Computed values

InP (F$\bar{4}$3m), Fe_In substitutional defect at a 30° Shockley partial with In core, Burgers vector 1/6⟨112⟩, line along ⟨110⟩, glide plane (111), core structure: glide set, with its core atoms paired along the line, one defect per 16.7 Å of line by HSE06 on r2SCAN geometries (remark: the same calculation in r2SCAN missed its lab check in Si; includes the potential of a charged line, which depends on the cell) => binding energy to the dislocation (positive if they attract, Fermi level 65% of the way up the gap, charge +1 at the core and -1 in the bulk) 0.70 eV, binding energy to the dislocation (positive if they attract, charge -1) -0.08 eV
short-circuited Zr(0001)/wurtzite Zn$_{0.67}$Mg$_{0.33}$O(0001)/Zr(0001) capacitor, 8 cation layers thick, ordered alloy with zigzag minority-cation chains, hcp Zr strained to match the film, single domain by PBEsol with a finer k-mesh on r2SCAN+rVV10 geometries (remark: the same calculation in r2SCAN+rVV10 missed its lab check; an interface reacted; carriers spilled into the film in r2SCAN+rVV10, so barriers and fields reflect a pinned band edge, not the interface; includes any change in the interface's bonding) => change in the electron barrier on polarization switching (pointing away from the electrode minus toward it) -0.72 eV
Ge-Ge bond oxidation by ClO⁻ in water (Ge cluster model GeH(OH)$_2$-GeH$_3$), 3 extra explicit H2O, [etchant] = 1 M, multistep oxidation pathway by ωB97M-V/C-PCM//B3LYP-D4 (remark: this method missed its lab check; the change with temperature is unreliable; only the oxidant's O transfer was searched, and its Cl transfer may be much faster; ωB97M-V's barriers for Ge and SiGe are far above those from measured etch rates) => log10 of the Eyring rate per bond in s⁻¹ (80 °C, 1 mol/L of etchant) 0.2
amorphous SiO2 with 4.1 OH per nm², band of the symmetric Hf-O stretch of OH bonded to Hf (mixed with the motion of the slab's own bonds; one mode per cell) at the reacting site before the step O-H* + O-Hf(OH)3* → (O)2Hf(OH)2* + H2O (earlier: HfCl4 binds at O-H and loses Cl as HCl, then H2O replaces the grafted group's Cl with OH, releasing HCl (three times)), 1.5 nm² cell by r2SCAN+rVV10 (remark: one small patch, and a learned potential made the glass) => mean length of the stretching bonds 1.926 Å, Cartesian force constant between the bond's two atoms (along the bond) 23.9 eV/Å²
amorphous oxide of In and Zn in the atomic ratio 1:3, 11 non-hydroxyl O atoms (those within 4 Å of the defect) at interstitial H (charge +1; as a hydroxyl; nearest metals Zn at 2.4 Å, In at 2.5 Å, Zn at 2.5 Å, In at 2.6 Å and Zn at 3.0 Å) by r2SCAN (remark: not checked against measurements; a learned potential made the glass; without the cell's charged background, about 0.2 eV higher per unit of positive charge) => mean initial-state O 1s binding-energy shift (relative to the same atoms without the defect) 0.04 eV
Si(100)-2×1 with the dangling bond of every dimer atom saturated by one Cl, etch step (*Si)2(*SiCl)SnCl → the surface without it + SnCl2(g) (SnCl2 leaving, with its neighbour's Cl; Sn in place of the reacting Si atom), 1.18 nm² slab model by RPBE//r2SCAN+rVV10 (remark: r2SCAN+rVV10 missed its lab check on barriers; for the first to leave a perfect terrace; other bonds change too; the saddle may be that of another motion) => overall barrier (largest rise from any state to a later one, desorption included) 3.34 eV
OSG (SiCOH) with a Si-CH$_2$-Si to Si-O-Si ratio of 1:3 (Si$_{32}$C$_{16}$O$_{48}$H$_{32}$ cell), reaction Si-O + H2S → Si-SH + H-O of one molecule with one Si-O bond, for one representative 1.62 Å Si–O bond, attacked Si coordinated by 3 O and 1 C, leaving O by 2 Si, Si–O–Si angle 133° by r2SCAN on r2SCAN+rVV10 geometries (remark: barely checked against measurements; the glass is a bond-switching model; probably about 0.2 eV too low, to judge by coupled cluster on molecules; the attacked bond doesn't fully break) => transition-state energy (relative to the free gas and the empty glass) 2.60 eV, activation barrier (from the molecule's lowest state beside the bond) 2.90 eV
GaN (P6$_3$mc), (10$\bar{1}$0) cleavage with Y replacing Ga atoms at the fracture plane, hexagonal wurtzite, yttrium sheet concentration 1.51 atoms per nm² or 1 for every 4 primitive 2D cells, uncharged cell, split between atomic planes spaced 1.84 Å, each surface exposing both Ga and N by r2SCAN => traction (at a rigid opening of 0.25 Å) 30.1 GPa, traction (at a rigid opening of 0.45 Å) 34.9 GPa, traction (at a rigid opening of 0.65 Å) 32.9 GPa, traction (at a rigid opening of 0.9 Å) 26.8 GPa, traction (at a rigid opening of 1.4 Å) 14.4 GPa, traction (at a rigid opening of 2.2 Å) 4.46 GPa
aqueous cleavage of the Si-O bond of SiF-O at a corner of the prism Si6O9, on the edge between its two triangles, whose other corners bear H (a cluster model of SiO2) by HF with H3O⁺, associative route in 1 M pre-associated etchant with 3 extra explicit solvent waters by r2SCAN-D4/SMD//B3LYP-D4 (remark: this method missed its lab check) => Gibbs energy barrier at 25 °C (largest rise from the reactants or any minimum reached first) 66.3 kJ/mol, log10 of the Eyring rate per bond in s⁻¹ (25 °C, 1 mol/L of preassociated etchant) 1.2
interstitial H near the Si$_2$N$_2$O/Si(001) interface, 2.7 Å deep in the Si from interface 1, bonds to 1 N at charge +1 vs. 1 Si at charge -1 by HSE06 (remark: one site in one model) => net spin moment (charge state -1) 0.00 μB, length of the H atom's shortest bond, to Si (charge state -1) 1.600 Å, intrinsic atomic orbital (IAO) charge of the H atom (charge state -1) -0.21 e
amorphous In-Ga-Zn-O (In:Ga:Zn = 10:1:1), In atom (bonded to 5 O; to 6 O without the defect; 3.38 Å from the defect) at an O vacancy holding one H (charge +1; as H on metal; the missing O was bonded to 4 In; nearest metals In at 2.0 Å, In at 2.5 Å, In at 2.6 Å, In at 3.4 Å and In at 4.2 Å) by r2SCAN (remark: such values missed their lab check, which had only other elements; a learned potential made the glass) => quadrupole coupling C_Q of ¹¹⁵In 234 MHz, field-gradient asymmetry η 0.63
nitrided SiO$_2$/Si$_{0.75}$Ge$_{0.25}$(110) (strained to Si), Si atom (bonded to 1 N at 1.72 Å and 2 Si at 2.29 to 2.31 Å; 1.7 Å from the defect's centre; 1.0 Å into the Si0.75Ge0.25 from the interface) at an N dangling bond (backed by two Si) (charge 0; spin moment 1 μB; 0.2 Å into the Si0.75Ge0.25 from the interface) in a stack by HSE06 (remark: one small model of the interface; the defect has rebonded away from its first site) => intrinsic-atomic-orbital (IAO) charge of Si (ground state) 0.36 e
rhombohedral Bi$_2$Se$_3$ (R$\bar{3}$m), F interstitial, μ$_i$ = μ$_i$(pure element) for every species by r2SCAN+rVV10 with HSE06 band edges (remark: a lower state may be missing; not checked against measurements) => formation energy with Fermi level in mid gap -2.05 eV, most stable charge with Fermi level in mid gap -1 e
ZnInGaO4 (R3m), Pb on Ga's site, ordered model, charge +1, no free-carrier scattering, 1e20 defects/cm³, averaged over directions by HSE06 (partly with r2SCAN force constants) + T-matrix and Boltzmann transport (remark: the same calculation in r2SCAN missed its lab check on dopants that give free carriers; the defect's scattering is probably a little low; the real, disordered material conducts heat much less well) => lattice thermal conductivity at 300 K (with only the defect's force-constant change) 22.9 W/(m K)
amorphous Ga-Zn oxide (Ga:Zn = 1:2), Zn atom (bonded to 4 O; 3.21 Å from the defect) at an O vacancy (charge +2; the missing O was bonded to 4 Zn; nearest metals Zn at 2.4 Å, Zn at 2.5 Å, Zn at 2.7 Å, Zn at 2.8 Å and Zn at 3.2 Å) by LAK on r2SCAN geometries (remark: such values missed their lab check; a learned potential made the glass; the sign means little, as η is near 1) => quadrupole coupling C_Q of ⁶⁷Zn 27.0 MHz
Ta (Im$\bar{3}$m), silver replacing tantalum at the 71-degree mixed (1/2)⟨111⟩ dislocation, b = 1/2⟨111⟩, line direction ⟨111⟩, slip plane (110), defect spacing of 8.5 Å along the line by PBEsol => distance from Ag to its nearest atom (at the core) 2.63 Å, Löwdin charge of Ag (at the core) 0.68 e, distance of its best site from the core's centre 1.4 Å, excess Voronoi volume of its best site in the clean core -4.4 %
amorphous In-Ga-Zn oxide (In:Ga:Zn = 5:1:3), Zn atom (bonded to 4 O; 3.14 Å from the defect) at an O vacancy holding two H (charge 0; as two H on metals; the missing O was bonded to 2 In, 1 Ga and 1 Zn; nearest metals Zn at 2.1 Å, Ga at 2.1 Å, In at 2.2 Å, In at 2.3 Å and In at 3.4 Å) by HSE06 on r2SCAN geometries (remark: such values missed their lab check; a learned potential made the glass; the sign means little, as η is near 1) => quadrupole coupling C_Q of ⁶⁷Zn -30.8 MHz
monoclinic HfO$_2$ (P2$_1$/c), substitutional Nb impurity at the Hf site neighboring a N interstitial, charge -1, spin 1/2, about C1 symmetry, nucleus: Hf with 7 O at 2.03 to 2.86 Å and 1 N at 2.18 Å, 3.53 Å from the atom with the most spin by HSE06 (remark: hardly checked against measurements for such a metal; this charge is never the stable one; the isotropic part lacks core polarization) => principal ¹⁷⁷Hf hyperfine value (smallest in size) 26.4 MHz, principal ¹⁷⁷Hf hyperfine value (middle in size) 27.3 MHz, principal ¹⁷⁷Hf hyperfine value (largest in size) 29.0 MHz
amorphous In-Ga-Zn-O (In:Ga:Zn = 3:2:1), In atom (bonded to 6 O at 2.10 to 2.29 Å), defect-free quenched configuration #7 by r2SCAN with semicore states (remark: such values missed their lab check, which had only other elements; a learned potential made the glass) => quadrupole coupling C_Q of ¹¹⁵In -183 MHz
β-Ga$_2$O$_3$, substitutional Hf impurity at the Ga site neighboring a substitutional Li impurity at the Ga site, charge +1, spin 1, on the Ga site with 4 O at a mean 1.84 Å and the Ga site with 6 O at a mean 2.00 Å, about C1 symmetry, nucleus: Ga with 4 O at 1.82 to 1.89 Å, 3.55 Å from the atom with the most spin by r2SCAN on HSE06 geometries => net spin on the atom (in its Voronoi cell) -0.007 electrons
cubic Y2O3 (Ia-3), Sb on Y's site, on the Y site with 6 O neighbours at a mean 2.28 Å, net spin 0 μB at charge 0 and 1 μB at charge -1, in a metastable form at charge -1 by DD-r2SCAN (remark: one charge is never the lowest (negative U); such values missed their lab check) => relaxation energy (charge 0, from the geometry of charge -1) 2.07 eV, Huang Rhys factor (charge 0, from the geometry of charge -1) 86, effective phonon energy (charge 0, along the 0/-1 configuration coordinate) 22 meV, effective phonon energy (charge -1, along the 0/-1 configuration coordinate) 21 meV
Si$_{28}$B$_6$P$_4$O$_{75}$ model of BPSG with three B and two P for every 14 Si, reaction B-O + H2S → B-SH + H-O of one molecule with one B-O bond, one 1.37 Å B–O bond chosen for a low transition state, attacked B bonded to 3 O, leaving O bonded to 1 B and 1 Si at 118° to the bond, in the product by r2SCAN+rVV10 (remark: the glass is a bond-switching model; the attacked bond doesn't fully break) => distance from the attacked B to the leaving O 1.66 Å, distance from the attacked B to the molecule's S 1.92 Å, distance from the molecule's S to the transferred H 2.79 Å, distance from the leaving O to the transferred H 0.98 Å
gas-phase reaction HfCp2Cl2 + SiH(OSiH3)3 → HfHCp2Cl + SiCl(OSiH3)3, second reactant: a molecular model of a hydride; surface modeled: silica by ωB97M-V//ωB97X-D3(BJ) (remark: not checked against measurements) => Gibbs energy of reaction at 300 °C and 1 bar 54.7 kJ/mol, Gibbs energy of reaction at 400 °C and 1 bar 53.7 kJ/mol
amorphous-phase TeO$_2$, reaction Te-O + H2O → Te-OH + H-O of one molecule with one Te-O bond, at one typical 2.13 Å bond of the attacked TeO4 unit, leaving O shared by 2 Te with a bond angle of 132°, transition-state values by r2SCAN+rVV10 (remark: a learned potential made the glass) => Bader charge of the attacked Te 2.37 e, Bader charge of the leaving O -1.18 e, Bader charge of the molecule's O -1.25 e, Bader charge of the transferred H 0.64 e
Ta$_2$N (P$\bar{3}$1m), one C atom captured by the Ta monovacancy by r2SCAN (remark: not checked against measurements; the lowest interstitial has a host atom off its site, which may take a high barrier to reach; in the undisturbed crystal it would dissolve less, bind to vacancies more strongly and perhaps move faster) => log10 of the vacancies per host atom needed to trap half of the C (100 °C) -2.8, log10 of the vacancies per host atom needed to trap half of the C (400 °C) -1.6, log10 of the vacancies per host atom needed to trap half of the C (800 °C) -1.1
amorphous Ga-Zn oxide (Ga:Zn = 5:1), Ga atom (bonded to 4 O; 3.64 Å from the defect) at interstitial H (charge -1; as H on metal; nearest metals Ga at 1.6 Å, Zn at 2.0 Å, Ga at 3.1 Å, Zn at 3.1 Å and Zn at 3.2 Å) by r2SCAN (remark: such values missed their lab check; a learned potential made the glass; usually not the lowest form at this charge; includes a lasting rearrangement of the glass) => quadrupole coupling C_Q of ⁷¹Ga 18.2 MHz, field-gradient asymmetry η 0.29
La,P-codoped polar orthorhombic HfO$_2$ (Pca2₁) with 6.25% La and 6.25% P on the cation sites, fully relaxed (zero stress), one Hf$_{28}$La$_2$P$_2$O$_{64}$ SQS realization, single ferroelectric domain, Voigt axes 1 ∥ long lattice vector and 3 ∥ P counted from fluorite by r2SCAN (remark: not checked against measurements) => elastic constant C11 206 GPa, elastic constant C22 311 GPa, elastic constant C33 325 GPa, elastic constant C23 116 GPa, elastic constant C13 80 GPa, elastic constant C12 92 GPa
TiAl$_3$ (I4/mmm), substitutional Be impurity at the Ti site, chemical potentials bounded by the elemental phases or spontaneous vacancy formation, competing compounds not considered by r2SCAN (remark: not checked against measurements) => solution energy (Ti-rich, Be from bulk Be) 3.14 eV, solution energy (Al-rich, Be from bulk Be) 1.40 eV
Zn(C$_2$H$_5$)$_2$* → Zn(C$_2$H$_5$)* + C$_2$H$_5$* elementary step on molybdenum (110) with 2.3 acac ligands per square nanometre, 1.75 nm² cell, acac: acetylacetonate by rev-vdW-DF2 (remark: this method missed its lab check on clean surfaces' barriers; the layer has a lower arrangement that the search missed) => energy of the transition state relative to the gas-phase reactant -0.94 eV
bare Al(111), surface Al atom (bonded to H and 9 Al; 0.2 Å above the adsorbate-free surface's top heavy atom) beside the adsorbed product of the step N2H4 → NHNH2* + H* (N2H4 dissociates at a bond to H), coverage 0.91 per nm² by r2SCAN+rVV10 (remark: the product may have lower forms) => bond length Al-H 1.65 Å, shortest bond length Al-Al 2.80 Å, longest bond length Al-Al 3.00 Å
the reaction Ru(dmpd)2(g) + 13 O3(g) → Ru(s) + 14 CO2(g) + 11 H2O(g), dmpd: 2,4-dimethylpentadienyl by optB88-vdW//rev-vdW-DF2 (remark: this method missed its lab check, putting depositions too far uphill) => electronic reaction energy -98.49 eV, reaction free energy with each gas at 1 bar (200 °C) -105.43 eV, reaction free energy with each gas at 1 bar (300 °C) -106.98 eV, reaction free energy with each gas at 1 bar (400 °C) -108.51 eV
HfI$_4$ + HN(CH$_3$)$_2$ → Hf(N(CH$_3$)$_2$)I3 + HI (protonolysis, gas phase) by PBE0-D3(BJ)//ωB97X-D3(BJ) (remark: the same calculation in ωB97M-V missed its lab check on transition metals' reaction enthalpies) => reaction enthalpy at 298 K 45.5 kJ/mol